Calculated properties

Li7Ni5O12 (C2, no. 5)
functional: r²SCAN+U shifted to the HSE06 gap
refractive index n (λ → ∞): 2.57
ε_inf: 6.63
589 nm refractive index: 2.77
birefringence Δn at long wavelengths: 0.318
birefringence (λ = 589 nm): 0.335
direct absorption onset at α = 1 μm⁻¹: 1.97 eV

AgScSnSe3 (Pnma, no. 62)
functional: r²SCAN+rVV10
4p-projected electron count per Se site in the occupied bands: 4.7
mean energy of the filled selenium 4p states measured from the valence band edge: -2.77 eV